{"formula": "orthorhombic BaO₆PbZr₂", "sg": "Pmm2", "xc": "PBEsol", "ΔE_f [eV/atom]": -2.95}
{"formula": "hexagonal As₃AuMg₄", "sg": "P6̄m2", "xc": "PET-OMAD-S (machine-learned potential)", "ΔE_f [eV/atom]": -0.25}
{"formula": "orthorhombic Br₂OSr₂", "sg": "Cmmm", "xc": "SevenNet-0+D3(BJ) (machine-learned potential)", "ΔE_f [eV/atom]": -2.49}
{"formula": "SnCd3Zn3Se7", "sg": "R3m", "xc": "PET-OMAD-S (machine-learned potential)", "ΔE_f [eV/atom]": -0.52}
{"formula": "FeCo2CSn", "sg": "P4/mmm", "xc": "MACE-MPA-0 (machine-learned potential)", "ΔE_f [eV/atom]": -0.01}
{"formula": "rhombohedral CdGeHfMgO₆", "sg": "R3", "xc": "PBE", "remark": "doubtful: it includes the strain energy of another functional's geometry", "ΔE_f [eV/atom]": -2.23}
{"formula": "orthorhombic Hf₂KLaO₆", "sg": "Pmm2", "xc": "vdW-DF-cx", "remark": "doubtful: it includes the strain energy of another functional's geometry", "ΔE_f [eV/atom]": -3.61}
{"formula": "hexagonal Fe₃Ni₃Sn₂", "sg": "P6̄m2", "xc": "PBEsol", "ΔE_f [eV/atom]": -0.07}
{"formula": "tetragonal Ag₂Cl₅Cs₃", "sg": "P4/mmm", "xc": "r2SCAN+D4", "remark": "doubtful: it includes the strain energy of another functional's geometry", "ΔE_f [eV/atom]": -1.44}
{"formula": "monoclinic AlBGa₂N₄", "sg": "Cm", "xc": "rev-vdW-DF2", "remark": "doubtful: it includes the strain energy of another functional's geometry", "ΔE_f [eV/atom]": -0.81}
{"formula": "rhombohedral PtS₈Ti₃", "sg": "R3̄m", "xc": "RPBE", "remark": "doubtful: it includes the strain energy of another functional's geometry", "ΔE_f [eV/atom]": -0.90}
{"formula": "tetragonal AlGa₂O₆Sc", "sg": "P4/mmm", "xc": "PBEsol", "ΔE_f [eV/atom]": -1.57}
{"formula": "trigonal CoGaNa₂O₄", "sg": "P3̄m1", "xc": "PBEsol", "remark": "doubtful: it includes the strain energy of another functional's geometry", "ΔE_f [eV/atom]": -1.74}
{"formula": "monoclinic Au₃Bi₄Cu", "sg": "P2/m", "xc": "PET-MAD-S 1.6 (machine-learned potential)", "ΔE_f [eV/atom]": 0.03}
{"formula": "orthorhombic GeSiTiV", "sg": "Pmm2", "xc": "BLYP", "ΔE_f [eV/atom]": -0.12}
{"formula": "Ga3Al3N4As2", "sg": "Cm", "xc": "PET-OMat-S (machine-learned potential)", "ΔE_f [eV/atom]": -0.47}
{"formula": "InGa2Al3Sb6", "sg": "Pm", "xc": "PET-OMat-S+D3(BJ) (machine-learned potential)", "ΔE_f [eV/atom]": -0.06}
{"formula": "YGe2TaO8", "sg": "I-4m2", "xc": "MACE-MPA-0 (machine-learned potential)", "ΔE_f [eV/atom]": -2.52}
{"formula": "tetragonal Ag₂GeNiTe₄", "sg": "I4̄2m", "xc": "PBEsol", "ΔE_f [eV/atom]": 0.14}
{"formula": "orthorhombic HfSi₄TaTi₂", "sg": "Pmmm", "xc": "SCAN", "remark": "doubtful: it includes the strain energy of another functional's geometry", "ΔE_f [eV/atom]": -0.42}
{"formula": "InSbPAs", "sg": "Pmm2", "xc": "PBE", "ΔE_f [eV/atom]": 0.02}
{"formula": "Ni2AgSn", "sg": "Fm-3m", "xc": "r2SCAN", "ΔE_f [eV/atom]": -0.01}
{"formula": "WGeSi", "sg": "Pm", "xc": "PET-OMAD-S (machine-learned potential)", "ΔE_f [eV/atom]": -0.22}
{"formula": "hexagonal MnSTe", "sg": "P6̄m2", "xc": "vdW-DF-C09", "remark": "doubtful: it includes the strain energy of another functional's geometry", "ΔE_f [eV/atom]": -0.33}
{"formula": "rhombohedral La₂MgO₆Ti", "sg": "R3̄", "xc": "PBE", "ΔE_f [eV/atom]": -3.28}
{"formula": "MnCo2NiAl4", "sg": "Cmmm", "case": "Cmmm order with 43% unlike pairs", "xc": "PBEsol", "ΔE_f [eV/atom]": -0.50}
{"formula": "SnSiO4", "sg": "Cc", "xc": "r2SCAN+rVV10", "remark": "doubtful: it includes the strain energy of another functional's geometry", "ΔE_f [eV/atom]": -2.22}
{"formula": "cubic Cl₆NbZr", "sg": "Fm3̄m", "xc": "RPBE", "ΔE_f [eV/atom]": -1.45}
{"formula": "tetragonal BiKO₆Ti₂", "sg": "P4/mmm", "xc": "revTPSS", "remark": "doubtful: it includes the strain energy of another functional's geometry", "ΔE_f [eV/atom]": -2.43}
{"formula": "trigonal MoNbS₂Se₂", "sg": "P3m1", "case": "P3m1-type order, 20% pairs of dissimilar atoms", "xc": "PBE+D3(BJ)", "ΔE_f [eV/atom]": -0.92}
{"formula": "rhombohedral Ag₄GaMn₂Sn", "sg": "R3̄m", "xc": "PBEsol", "remark": "doubtful: it includes the strain energy of another functional's geometry", "ΔE_f [eV/atom]": 0.18}
{"formula": "orthorhombic GeSi₃TaTi₃", "sg": "Pmm2", "xc": "LAK", "remark": "doubtful: it includes the strain energy of another functional's geometry", "ΔE_f [eV/atom]": -0.33}